Crystal; Case; Method; Remark; Result
amorphous ternary oxide containing gallium and zinc in a mole ratio of 1 to 1; O atom (bonded to 2 Ga and 1 Zn at 1.82 to 1.95 Å) (the lower in coupling of 2 such), defect-free quenched configuration #6; HSE06 on r2SCAN geometries; "such values missed their lab check; a learned potential made the glass"; ¹⁷O C_Q 5.83 MHz
non-crystalline In–Ga–Zn oxide with [In]:[Ga]:[Zn] = 2:1:2; "O atom (bonded to 1 In, 1 Ga and 2 Zn; 3.75 Å from the defect) at interstitial H (charge -1; as H on metal; nearest metals Ga at 1.6 Å, Ga at 1.9 Å, Zn at 3.1 Å, In at 3.1 Å and Ga at 3.4 Å)"; HSE06 on r2SCAN geometries; "such values missed their lab check; a learned potential made the glass; usually not the lowest form at this charge; includes a lasting rearrangement of the glass"; ¹⁷O C_Q -2.24 MHz
amorphous Ga-Zn oxide (Ga:Zn = 2:1); "O atom (bonded to 3 Ga; 2.61 Å from the defect) at interstitial H (charge -1; as a hydroxyl; nearest metals Ga at 2.4 Å, Zn at 2.7 Å, Ga at 2.7 Å, Ga at 3.0 Å and Zn at 3.1 Å)"; r²SCAN; "such values missed their lab check; a learned potential made the glass; metals trap two of the electrons"; "¹⁷O C_Q 5.52 MHz; ηQ 0.21"
non-crystalline In–Ga–Zn oxide with [In]:[Ga]:[Zn] = 1:4:1; O atom (bonded to 2 In and 1 Ga at 1.85 to 2.13 Å), defect-free quenched configuration #8; HSE06 on r2SCAN geometries; "such values missed their lab check; a learned potential made the glass"; ¹⁷O C_Q 5.11 MHz
amorphous ternary oxide containing indium and gallium in a mole ratio of 2 to 1; "O atom (bonded to 4 In; 3.97 Å from the defect) at an O vacancy holding two H (charge 0; as two H on metals; the missing O was bonded to 4 In; nearest metals In at 2.2 Å, In at 2.2 Å, In at 2.3 Å, In at 2.4 Å and Ga at 3.7 Å)"; LAK on r2SCAN geometries; "such values missed their lab check; a learned potential made the glass; the sign means little, as η is near 1"; ¹⁷O C_Q -2.91 MHz
amorphous ternary oxide containing gallium and zinc in a mole ratio of 1 to 5; "O atom (bonded to 4 Zn; 3.47 Å from the defect) at interstitial H (charge -1; as a hydroxyl; nearest metals Zn at 2.3 Å, Zn at 2.3 Å, Zn at 2.4 Å, Zn at 2.4 Å and Zn at 2.5 Å)"; r²SCAN; "such values missed their lab check; a learned potential made the glass; it may ionize in a larger cell; metals trap two of the electrons, and in HSE06 such forms are almost never as stable as charge +1; includes a lasting rearrangement of the glass"; "¹⁷O C_Q 2.90 MHz; ηQ 0.28"
amorphous ternary oxide containing gallium and zinc in a mole ratio of 5 to 1; O atom (bonded to 3 Ga at 1.83 to 1.91 Å), defect-free quenched configuration #5; r²SCAN; "such values missed their lab check; a learned potential made the glass"; "¹⁷O C_Q 5.52 MHz; ηQ 0.34"
amorphous ternary oxide containing indium and gallium in a mole ratio of 1 to 5; "O atom (bonded to 3 Ga; 2.46 Å from the defect) at an O vacancy holding two H (charge 0; as two H on metals; the missing O was bonded to 3 Ga; nearest metals Ga at 2.0 Å, Ga at 2.1 Å, Ga at 2.5 Å, Ga at 3.4 Å and In at 3.5 Å)"; HSE06 on r2SCAN geometries; "such values missed their lab check; a learned potential made the glass"; ¹⁷O C_Q 5.23 MHz
amorphous In-Ga oxide (In:Ga = 1:2); "O atom (bonded to 1 In and 2 Ga; 2.38 Å from the defect) at interstitial H (charge -1; as H on metal; nearest metals In at 1.8 Å, Ga at 2.3 Å, Ga at 2.5 Å, In at 3.0 Å and In at 3.1 Å)"; LAK on r2SCAN geometries; "such values missed their lab check; a learned potential made the glass; usually not the lowest form at this charge"; ¹⁷O C_Q 5.02 MHz
amorphous ternary oxide containing indium and zinc in a mole ratio of 2 to 1; O atom (bonded to 2 In and 1 Zn at 1.98 to 2.12 Å), defect-free quenched configuration #8; r²SCAN; "such values missed their lab check; a learned potential made the glass"; "¹⁷O C_Q 4.46 MHz; ηQ 0.35"
amorphous ternary oxide containing indium and gallium in a mole ratio of 1 to 1; O atom (bonded to 1 In and 2 Ga at 1.89 to 2.12 Å), defect-free quenched configuration #7; r²SCAN; "such values missed their lab check; a learned potential made the glass"; "¹⁷O C_Q 4.76 MHz; ηQ 0.35"
non-crystalline In–Ga–Zn oxide with [In]:[Ga]:[Zn] = 1:2:1; "O atom (bonded to 2 In and 2 Ga; 3.53 Å from the defect) at an O vacancy (charge 0; the missing O was bonded to 1 In and 3 Ga; nearest metals Ga at 1.4 Å, In at 2.0 Å, Ga at 2.3 Å, Ga at 2.6 Å and Ga at 3.5 Å)"; LAK on r2SCAN geometries; "such values missed their lab check; a learned potential made the glass; the sign means little, as η is near 1"; ¹⁷O C_Q -1.70 MHz